DFT results

1. Mg0.8Nb0.2O1.11N0.12/ML MoTe2: r2SCAN (remark: a learned potential made the glass; this method failed its lab check) insulator density 3.560 g/cm³, insulator's optical permittivity 3.523
2. amorphous Ta0.8Ti0.2O2.06N0.23 on 4H-SiC: r2SCAN (remark: a learned potential made the glass) insulator density 6.277 g/cm³, insulator's optical permittivity 4.259
3. amorphous Si0.7Sc0.3O1.85 on GaN: r2SCAN (remark: a learned potential made the glass) insulator density 2.528 g/cm³, insulator's optical permittivity 2.528
4. Ge0.6Al0.4O1.8/Si: r2SCAN (remark: a learned potential made the glass; this method failed its lab check) insulator density 3.219 g/cm³, insulator's optical permittivity 2.498
5. Tb0.8B0.2O1.5/4H-SiC: r2SCAN (remark: a learned potential made the glass) insulator density 7.286 g/cm³, insulator's optical permittivity 3.639
6. Ti0.6Be0.4O1.37N0.15/GaN: r2SCAN (remark: a learned potential made the glass) insulator density 3.285 g/cm³, insulator's optical permittivity 4.534
7. amorphous Si0.9Al0.1O0.43N1.01 on GaN: r2SCAN (remark: a learned potential made the glass) insulator density 2.609 g/cm³, insulator's optical permittivity 3.268
8. Ho2O3/Ge7Sn: r2SCAN (remark: a learned potential made the glass; this method failed its lab check) insulator density 8.359 g/cm³, insulator's optical permittivity 3.783
9. amorphous Ta0.6Dy0.4O2.1 on GaN: r2SCAN (remark: a learned potential made the glass) insulator density 7.640 g/cm³, insulator's optical permittivity 3.788
10. Si0.7Zr0.3O1.45N0.36/ML WSe2: r2SCAN (remark: a learned potential made the glass; this method failed its lab check) insulator density 3.084 g/cm³, insulator's optical permittivity 2.975
11. amorphous Al0.6Mg0.4O1.3 on Si: r2SCAN (remark: a learned potential made the glass; this method failed its lab check) insulator density 2.862 g/cm³, insulator's optical permittivity 2.675
12. Hf0.9Sm0.1O1.95/4H-SiC: r2SCAN (remark: a learned potential made the glass) insulator density 8.707 g/cm³, insulator's optical permittivity 4.037